DFT results

1. In4AsP3 (space group P-43m), point defect Pt_i, atomically ordered alloy: r2SCAN+rVV10 distance between Pt and its nearest neighbor P in the +1 charge state 2.35 Å, distance between Pt and its nearest neighbor P in the 0 charge state 2.41 Å